DFT results

Formula  System  Functional  Remark  Result
bilayer of H-MoSTe (S-Mo-Te from the bottom) on WSe2 in AbA BcB stacking  atomic planes listed from the bottom, A/B/C for anions, layers strained to share one in-plane unit cell  rev-vdW-DF2  not checked against measurements; sensitive to the choice of valence shells  interlayer gap Δz between the interfacial atomic planes 3.005 Å
2L WSe2 (3R, AbA/BcB)  under a normal load of 1 GPa, stacking sequence read from the bottom, uppercase = anion  optB86b-vdW  not checked against measurements; sensitive to the choice of valence shells  interlayer gap Δz between the interfacial atomic planes 3.075 Å
2L WS2 (3R, AbA/BcB)  under a normal load of 4 GPa, stacking sequence read from the bottom, uppercase = anion  r2SCAN+rVV10  not checked against measurements  interlayer gap Δz between the interfacial atomic planes 2.800 Å; out-of-plane potential difference (top minus bottom, in vacuum) -104.8 mV; wavenumber of the rigid-layer shear mode 25.9 1/cm; layer-breathing mode (LBM) frequency for rigid layers 46.4 1/cm; VB1–VB2 splitting at K 121 meV; change in average atomic-site electrostatic potential from the bottom layer to the top layer -103.5 mV
two-layer HfS2 with antiparallel alignment and atomic planes ordered AbC AcB from bottom to top  under a normal load of 1 GPa, stacking sequence read from the bottom, uppercase = anion  DFT (LDA)  not checked against measurements  interlayer gap Δz between the interfacial atomic planes 2.775 Å; out-of-plane potential difference (top minus bottom, in vacuum) 73.0 mV; wavenumber of the rigid-layer shear mode 16.0 1/cm; layer-breathing mode (LBM) frequency for rigid layers 40.1 1/cm; change in average atomic-site electrostatic potential from the bottom layer to the top layer 56.6 mV
bilayer of WSSe (S-W-Se from the bottom) on MoSSe (Se-Mo-S from the bottom) in AbA BaB stacking  atomic planes listed from the bottom, A/B/C for anions, layers strained to share one in-plane unit cell  r2SCAN+rVV10  not checked against measurements  interlayer gap Δz between the interfacial atomic planes 3.116 Å; out-of-plane potential difference (top minus bottom, in vacuum) 9.3 mV; wavenumber of the rigid-layer shear mode 16.7 1/cm; layer-breathing mode (LBM) frequency for rigid layers 31.0 1/cm; areal density of electrons transferred from the bottom to the top layer -1.01 ×10¹² cm⁻²
2L PtSe2 (parallel, AbC AbC)  stacking written from the bottom layer up, anion sites capitalized  optB86b-vdW  not checked against measurements; sensitive to the choice of valence shells  interlayer gap Δz between the interfacial atomic planes 2.580 Å
MoSSe/WSe2 heterobilayer with AbA BcB stacking (top layer S-Mo-Se from the bottom up)  atomic planes listed from the bottom, A/B/C for anions, layers strained to share one in-plane unit cell  DFT (LDA)  not checked against measurements  interlayer gap Δz between the interfacial atomic planes 2.911 Å; out-of-plane potential difference (top minus bottom, in vacuum) 457.6 mV; wavenumber of the rigid-layer shear mode 22.0 1/cm; layer-breathing mode (LBM) frequency for rigid layers 31.5 1/cm
2L MoS2 (3R, AbA/BcB)  under a normal load of 0.5 GPa, stacking sequence read from the bottom, uppercase = anion  r2SCAN+rVV10  not checked against measurements  interlayer gap Δz between the interfacial atomic planes 3.049 Å; out-of-plane potential difference (top minus bottom, in vacuum) -62.2 mV; wavenumber of the rigid-layer shear mode 22.9 1/cm; layer-breathing mode (LBM) frequency for rigid layers 39.5 1/cm; VB1–VB2 splitting at K 67 meV; change in average atomic-site electrostatic potential from the bottom layer to the top layer -60.3 mV
a parallel bilayer of H-MoTe2 in AbA BcB stacking  sites lettered from the bottom, anions in capitals  rev-vdW-DF2  not checked against measurements; sensitive to the choice of valence shells  interlayer gap Δz between the interfacial atomic planes 3.439 Å
a parallel bilayer of ZrS2 on GaSe in AbbA BcA stacking  sites lettered from the bottom, anions in capitals, strained to a common lattice  rev-vdW-DF2  not checked against measurements; sensitive to the choice of valence shells  interlayer gap Δz between the interfacial atomic planes 3.072 Å
parallel bilayer GaS with AbbA BccB stacking  stacking written from the bottom layer up, anion sites capitalized  DFT (LDA)  not checked against measurements  interlayer gap Δz between the interfacial atomic planes 3.010 Å; out-of-plane potential difference (top minus bottom, in vacuum) -23.3 mV; wavenumber of the rigid-layer shear mode 17.1 1/cm; layer-breathing mode (LBM) frequency for rigid layers 29.9 1/cm; change in average atomic-site electrostatic potential from the bottom layer to the top layer -24.1 mV
two-layer HfSe2 with antiparallel alignment and atomic planes ordered AbC AcB from bottom to top  under a normal load of 8 GPa, stacking sequence read from the bottom, uppercase = anion  rev-vdW-DF2  not checked against measurements; sensitive to the choice of valence shells  interlayer gap Δz between the interfacial atomic planes 2.568 Å